Computed values

ScMn2Si2 (space group I4/mmm); DFT-r2SCAN; C11 200 GPa; C12 122 GPa; C13 81.5 GPa; C33 254 GPa; C44 94.0 GPa; C66 119 GPa
Zr6C2N (space group #136); DFT-r2SCAN; C11 258 GPa; C12 142 GPa; C13 95.9 GPa; C33 328 GPa; C44 100 GPa; C66 116 GPa
Fr2PbBr2Cl2 (space group #139); r2SCAN+rVV10; C11 45.2 GPa; C12 7.0 GPa; C13 8.1 GPa; C33 35.3 GPa; C44 2.5 GPa; C66 5.8 GPa
CaY2Si2S8 (space group #9); DFT-r2SCAN; C44 12.5 GPa; C55 12.4 GPa; C66 19.8 GPa; C15 2.0 GPa; C25 2.7 GPa; C35 -0.9 GPa
PdIn6Ga2O8 (space group Fm-3m); DFT-r2SCAN; C11 255 GPa; C12 80.5 GPa; C44 44.3 GPa
SrGaN (space group #129); DFT-r2SCAN; C11 109 GPa; C12 31.5 GPa; C13 30.4 GPa; C33 195 GPa; C44 2.8 GPa; C66 41.3 GPa
RuPt2Au (space group R-3m); DFT-r2SCAN; C11 383 GPa; C12 195 GPa; C13 169 GPa; C33 334 GPa; C44 47.0 GPa; C14 10.2 GPa
Ba6Pt2Zn (space group #162); DFT-r2SCAN; C11 31.3 GPa; C12 13.3 GPa; C13 11.3 GPa; C33 26.8 GPa; C44 8.1 GPa; C15 -1.3 GPa
Ca4Sb2S (space group #122); r2SCAN+rVV10; C11 86.3 GPa; C12 30.2 GPa; C13 18.6 GPa; C33 69.0 GPa; C44 13.7 GPa; C66 23.1 GPa
CuNiO2 (space group #12); r2SCAN+U; C46 -18.5 GPa
Hf7SiO16 (space group P-1); DFT-r2SCAN; C11 338 GPa; C12 148 GPa; C13 146 GPa; C22 227 GPa; C23 82.9 GPa; C33 298 GPa
C20H14CdN16S2 (space group #2); r2SCAN+rVV10; C11 23.1 GPa; C12 12.6 GPa; C13 15.3 GPa; C22 33.8 GPa; C23 14.2 GPa; C33 42.6 GPa
SrAg2MgF6 (space group #14); DFT-r2SCAN; C11 98.7 GPa; C12 70.3 GPa; C13 52.5 GPa; C22 114 GPa; C23 53.3 GPa; C33 108 GPa
Sr2RhPdZn (space group #44); DFT-r2SCAN; C11 107 GPa; C12 33.5 GPa; C13 56.1 GPa; C22 95.5 GPa; C23 32.8 GPa; C33 93.1 GPa
LaAuZn (space group #187); DFT-r2SCAN; C11 122 GPa; C12 87.4 GPa; C13 54.9 GPa; C33 65.3 GPa; C44 15.0 GPa
Ti4ZnBi (space group #65); DFT-r2SCAN; C44 99.0 GPa; C55 2.2 GPa; C66 83.0 GPa
Ag2TaV2S6 (space group #2); DFT-r2SCAN; C44 10.9 GPa; C55 8.9 GPa; C66 43.8 GPa; C14 6.1 GPa; C15 -3.1 GPa; C16 7.3 GPa
InSn2Se3 (space group #71); r2SCAN+rVV10; C44 13.4 GPa; C55 48.8 GPa; C66 14.2 GPa
NiIr2S4 (space group #227); DFT-r2SCAN; C11 142 GPa; C12 70.6 GPa; C44 47.1 GPa
CrCoIr2 (space group #59); DFT-r2SCAN; C11 457 GPa; C12 105 GPa; C13 132 GPa; C22 408 GPa; C23 173 GPa; C33 439 GPa
Zn4Ta2O9 (space group #165); DFT-r2SCAN; C11 289 GPa; C12 156 GPa; C13 111 GPa; C33 274 GPa; C44 41.5 GPa; C14 14.1 GPa
inverse perovskite Ba3GeO (space group #62); r2SCAN+rVV10; C44 22.6 GPa; C55 23.8 GPa; C66 25.5 GPa
Ba3P2Se8 (space group #14); r2SCAN+rVV10; C44 16.7 GPa; C55 12.6 GPa; C66 10.8 GPa; C15 0.7 GPa; C25 0.8 GPa; C35 0.7 GPa
Cu3Si (tricopper silicide) (space group #225); DFT-r2SCAN; C11 161 GPa; C12 163 GPa; C44 102 GPa